Calculated properties

r2SCAN+rVV10 gives HfCl4 adsorbed on a full inhibitor layer of aniline (bound by aniline → C6H6N* + H*; 1.7 per nm²), less one molecule per cell, on pristine amorphous HfO2 (in-plane cell area 1.19 nm²) (remark: not checked against measurements; one patch of a glass that a learned potential made; the reference layer relaxed to a lower form) an adsorption energy for molecular (undissociated) adsorption, negative if favorable of -3.10 eV.

optB88-vdW//r2SCAN+rVV10 gives MoCl5 adsorbed on a full inhibitor layer of 2,2,6,6-tetramethyl-3,5-heptanedione (enol) (bound by Hthd → C11H19O2* + ½ H2; 1.7 per nm²), less one molecule per cell, on clean TiN(100) surface (in-plane cell area 1.78 nm²) (remark: not checked against measurements; its electronic state is in doubt) an adsorption energy for molecular (undissociated) adsorption, negative if favorable of -6.12 eV.